Computed values

Calculations on the gas-phase protolysis Ir(MeCp)(chd) + N2H4 → Ir(NH2NH)(chd) + MeCpH (MeCpH: 1-methylcyclopentadiene, chd: 1,3-cyclohexadiene) with transition-state theory with Eckart tunneling on PBE0-D3(BJ)//ωB97X-D3(BJ) (remark: the same calculation in ωB97M-V missed its lab check on rates) yield a log10 of the high-pressure-limit rate constant (cm³ molecule⁻¹ s⁻¹) at 100 °C of -34.5, a log10 of the high-pressure-limit rate constant (cm³ molecule⁻¹ s⁻¹) at 200 °C of -30.4, a log10 of the high-pressure-limit rate constant (cm³ molecule⁻¹ s⁻¹) at 300 °C of -27.7 and a log10 of the high-pressure-limit rate constant (cm³ molecule⁻¹ s⁻¹) at 400 °C of -25.8.